First-principles data

When a sheet of Zr4Se4TeS3 is calculated with MACE-MPA-0 (machine-learned potential) (remark: doubtful: the cell and its end members may not have kept one structure), the energy of mixing from ZrSeTe and ZrSeS as such sheets is 7.789 meV/atom.